Calculated properties

compound; system; method; remark; activation barrier (from the adsorbed state) [eV]; transition-state energy (relative to the separated reactants) [eV]; reverse barrier [eV]; overall barrier (largest rise from any state to a later one) [eV]
bare wurtzite ZnO(10-10); ligand transfer O* + CF4 → O-CF3* + F*, which hands F to a top Zn atom (originally bonded to 3 O), 1.34 nm² cell; r²SCAN+rVV10; not checked against measurements; 2.16; 1.82; 3.51; 2.16